Computed values

Q: What does PBEsol+SOC give for HgAt [Fm3̄m]?
A: The volume is 34.4 Å³/atom.